We ran LDA on BiSbS2O6F2 in Pm (remark: doubtful) and found that its directional harmonic mean hole mass ⟨1/m_h*⟩⁻¹ is 2.787 mₑ.
We ran r2SCAN+rVV10 on trigonal Hf₂ZrS₂Se₄ in P3̄m1 and found that its directional harmonic mean hole mass ⟨1/m_h*⟩⁻¹ is 0.284 mₑ.
We ran r²SCAN on monoclinic NbTaBi₂O₈ in P2 and found that its directional harmonic mean hole mass ⟨1/m_h*⟩⁻¹ is 0.863 mₑ, its maximum zone-centre phonon frequency ω_max of the modelled cell is 756.8 cm⁻¹ and its mixing energy relative to BiNbO₄ and BiTaO₄ in the P2/c structure is 0.459 meV atom⁻¹.
We ran TM on monoclinic YAcRb₂Te₂S₂ in P2/m and found that its directional harmonic mean hole mass ⟨1/m_h*⟩⁻¹ is 0.442 mₑ and its mixing energy relative to Rb₂AcYTe₄ and Rb₂AcYS₄ in the P2/m structure is 43.77 meV atom⁻¹.
We ran rVV10 on Al2IClBr4 in P1 (remark: doubtful: it relaxed to a cell whose proportions differ from the given one's by over 8%) and found that its directional harmonic mean hole mass ⟨1/m_h*⟩⁻¹ is 1.127 mₑ, its VRH shear modulus G is 9.83 GPa, its Young's modulus (Voigt–Reuss–Hill average) is 25.27 GPa and its Poisson's ratio ν_H in the Hill approximation is 0.285.
We ran r2SCAN+rVV10 on hexagonal CdCaOSe in P6₃mc and found that its directional harmonic mean hole mass ⟨1/m_h*⟩⁻¹ is 0.419 mₑ.
When B5N4P in I-4 is calculated with r²SCAN, the directional harmonic mean hole mass ⟨1/m_h*⟩⁻¹ is 0.542 mₑ.
When tetragonal AgCsC₂ in P4/mmm is calculated with optB88-vdW (remark: doubtful), the directional harmonic mean hole mass ⟨1/m_h*⟩⁻¹ is 0.942 mₑ.
We ran r²SCAN on monoclinic SnGe₂Te₆ in C2/c and found that its directional harmonic mean hole mass ⟨1/m_h*⟩⁻¹ is 0.358 mₑ.
We ran SCAN+rVV10 on LuInC3N6 in R3 (remark: doubtful: the cell isn't fully relaxed) and found that its directional harmonic mean hole mass ⟨1/m_h*⟩⁻¹ is 1.348 mₑ and its mixing energy relative to Lu₂C₃N₆ and In₂C₃N₆ in the R32 structure is -0.581 meV atom⁻¹.
When orthorhombic NH₄At in Imm2 is calculated with N12, the directional harmonic mean hole mass ⟨1/m_h*⟩⁻¹ is 1.212 mₑ, the VRH shear modulus G is 2.72 GPa, the Young's modulus (Voigt–Reuss–Hill average) is 6.91 GPa, the Poisson's ratio ν_H in the Hill approximation is 0.269 and the longitudinal sound velocity v_l (polycrystalline) is 1.573 km s⁻¹.
When monoclinic yttrium orthoniobate (YNbO₄) in P2/c is calculated with MS-B86bl, the directional harmonic mean hole mass ⟨1/m_h*⟩⁻¹ is 1.778 mₑ.
When orthorhombic PtBa₂O₄ in Cmmm is calculated with r²SCAN, the directional harmonic mean hole mass ⟨1/m_h*⟩⁻¹ is 1.140 mₑ.
When orthorhombic PdCs₂F₃Cl in Amm2 is calculated with r²SCAN (remark: doubtful: two programs disagree under PBEsol), the directional harmonic mean hole mass ⟨1/m_h*⟩⁻¹ is 3.125 mₑ.
We ran r²SCAN on BaHfAs2O8 in P-3 (remark: doubtful) and found that its directional harmonic mean hole mass ⟨1/m_h*⟩⁻¹ is 2.126 mₑ.
We ran r²SCAN on monoclinic In₃Al₃P₅Bi in Cm and found that its directional harmonic mean hole mass ⟨1/m_h*⟩⁻¹ is 0.241 mₑ.
We ran r²SCAN on orthorhombic Al₅P₃As₂ in Imm2 and found that its directional harmonic mean hole mass ⟨1/m_h*⟩⁻¹ is 0.371 mₑ.
We ran SCAN on tetragonal B₃N₂P in I4̄m2 (remark: doubtful) and found that its directional harmonic mean hole mass ⟨1/m_h*⟩⁻¹ is 0.289 mₑ.
We ran rVV10 on monoclinic TaRbSCl₄ in C2 (remark: doubtful) and found that its directional harmonic mean hole mass ⟨1/m_h*⟩⁻¹ is 3.260 mₑ.
We ran MGGAC on orthorhombic Ga₃BP₄ in Pmm2 and found that its directional harmonic mean hole mass ⟨1/m_h*⟩⁻¹ is 0.284 mₑ.
When tetragonal AlGaSc₂N₄ in P4/mmm is calculated with WC, the directional harmonic mean hole mass ⟨1/m_h*⟩⁻¹ is 0.260 mₑ.
We ran GGA-PBEsol on trigonal PtCsRbF₆ in P312 (remark: doubtful) and found that its directional harmonic mean hole mass ⟨1/m_h*⟩⁻¹ is 7.804 mₑ.
When monoclinic AlCuBeSe₃ in Cm is calculated with GGA-PBEsol (remark: doubtful), the directional harmonic mean hole mass ⟨1/m_h*⟩⁻¹ is 0.831 mₑ.
We ran r²SCAN on rhombohedral Sn₂Pb₂SeTe₃ in R3̄m (remark: doubtful) and found that its directional harmonic mean hole mass ⟨1/m_h*⟩⁻¹ is 0.076 mₑ.